* trigonal BiCl6KPd (P312, no. 149): r2SCAN+rVV10 volume 29.3 Å³ per atom